First-principles data

formula & symmetry & theory & remark & result \\
\hline
CrMn$_{2}$NaF$_{8}$ & Cmmm, no. 65 & r2SCAN+U & - & Curie temperature 20 K; mean field temperature 28 K; Curie Weiss temperature 23 K; magnon bandwidth 8.1 meV; spin wave stiffness 7.3 meV Å²; exchange stiffness 0.25 pJ/m \\
Cr$_{2}$ScRb$_{3}$Se$_{6}$ & C2/m, no. 12 & r2SCAN+rVV10 & - & Curie temperature 43 K; mean field temperature 144 K; Curie Weiss temperature 144 K; magnon bandwidth 46 meV \\
V$_{3}$O$_{4}$F$_{2}$ & Pc, no. 7 & r2SCAN+U & - & Curie temperature 220 K; mean field temperature 313 K; Curie Weiss temperature 277 K; magnon bandwidth 199 meV; spin wave stiffness 169 meV Å²; exchange stiffness 3.5 pJ/m \\
Cr3Al & Fm-3m & r²SCAN & may be wrong, to judge by measurements & Curie temperature 2880 K; mean field temperature 4120 K; Curie Weiss temperature -3490 K; magnon bandwidth 1030 meV; spin wave stiffness 2400 meV Å²; exchange stiffness 53 pJ/m \\